Calculated properties

ZnCu2Sc3 (P4/mmm, No. 123), uniaxial [110] strain of +1%, laterally clamped by GGA-PBEsol → density of states within about 0.2 eV of the Fermi energy 0.751 states/eV per atom, elastic strain energy 0.928 meV atom⁻¹, σ (uniaxial, tension positive) 1.553 GPa
ordered Zr0.5Ti0.5TaMo3 (Amm2, No. 38) by GGA-PBEsol → density of states within about 0.2 eV of the Fermi energy 0.838 states/eV per atom
Ti2ZrS3Se3 (P3m1, No. 156) by r²SCAN → density of states within about 0.2 eV of the Fermi energy 0.179 states/eV per atom
A15 V3Ge, uniaxial strain ε = -0.5% along [001] by TM → density of states within about 0.2 eV of the Fermi energy 1.484 states/eV per atom, elastic strain energy 0.296 meV atom⁻¹, σ (uniaxial, tension positive) -1.209 GPa
BiIn4 (P-3m1, No. 164), uniaxial strain ε = +0.8% along [1-100] by LDA → density of states within about 0.2 eV of the Fermi energy 0.416 states/eV per atom, elastic strain energy 0.128 meV atom⁻¹, σ (uniaxial, tension positive) 0.222 GPa
SnGaMg6 (P4/mmm, No. 123) by rMS-RPBEl → density of states within about 0.2 eV of the Fermi energy 0.442 states/eV per atom
SnNi2Zr2 (Cmmm, No. 65) by HSE06 → density of states within about 0.2 eV of the Fermi energy 0.444 states/eV per atom
Al2TiSi2 (P-3m1, No. 164), in the ScAl2Si2 lattice by HSE06 → density of states within about 0.2 eV of the Fermi energy 0.350 states/eV per atom
hcp aluminum, uniaxial [0001] strain of +1.6%, laterally clamped by HISS (remark: doubtful: the k-mesh, or the interpolation on it, may be too coarse) → density of states within about 0.2 eV of the Fermi energy 0.363 states/eV per atom
rock-salt hafnium nitride, uniaxial [111] strain of +2.4%, laterally clamped by HSE06 → density of states within about 0.2 eV of the Fermi energy 0.265 states/eV per atom, average band velocity magnitude at E_F 12.10 10⁵ m/s, elastic strain energy 8.438 meV atom⁻¹, σ (uniaxial, tension positive) 9.900 GPa
Nb2CuS5O (P1, No. 1), uniaxial strain ε = +4.5% along [010] by r2SCAN+rVV10 → density of states within about 0.2 eV of the Fermi energy 0.297 states/eV per atom, elastic strain energy 6.522 meV atom⁻¹, σ (uniaxial, tension positive) 2.203 GPa
ordered Si0.5Ge0.125Sn0.375 (P2, No. 3), uniaxial strain ε = +2.4% along [001] by SOGGA → density of states within about 0.2 eV of the Fermi energy 0.053 states/eV per atom, elastic strain energy 3.263 meV atom⁻¹, σ (uniaxial, tension positive) 1.822 GPa